Computed values

Formula, Space group, System, Method, Remark, Result
a free-standing (101) film of 5 cation layers cut from tetragonal (P42/nmc) Hf0.5Zr0.5O2, -, "indexed on a 3.6 × 3.6 × 5.2 Å cell, Hf and Zr in alternate planes, with 3 HCl taken up on each face per 45 Å² cell", r2SCAN+rVV10, not checked against measurements; it may have no barrier to the lower form; only metastable, tensile (+) or compressive (−) surface stress along the cell's 7.16 Å axis -1.92 N/m; surface stress component perpendicular to the 7.16 Å axis (positive in tension) 0.44 N/m; surface shear stress magnitude along the 7.16 Å cell vector 0.12 N/m
β-Si3N4, P63/m, "Al on Si's site next to C on Si's site, net spin 2 μB at charge +1 and 1 μB at charge 0", DD-r2SCAN, the same atoms are lower as another defect; such values missed their lab check, "vertical luminescence energy for conduction-band electron capture, initial defect charge +1 5.32 eV; vertical absorption energy for exciting a valence band electron to the defect at charge +1 1.63 eV"